AgMgAsS3 [P213] / DFT-r2SCAN / net spin moment 0.00 μB/atom
Hf5Pt2Cu3In3Sn2 [P63mc] / r²SCAN+rVV10 / net spin moment 0.00 μB/atom
Na2ZnTiO4 [Pc] / DFT-r2SCAN / net spin moment 0.00 μB/atom
Ti2NbAu2B4 [P-3] / DFT-r2SCAN / net spin moment 0.00 μB/atom